First-principles data

crystal  case  functional  remark  ε(+2/0) above EV of bixbyite In2O3 [eV]
interstitial O atom close to the interface of a-Al2O3 with bixbyite-type In2O3(001)  located 2.7 Å from interface 2 within a-Al2O3, at q = +2 bonded to 1 Al + 1 In + 1 O, at q = -2 bonded to 2 Al + 2 In  TASK  one site in one model; the glass itself may hold the carrier; not converged with the cell's size; its depth differs with its charge; the same calculation in HSE06 missed its lab check  0.52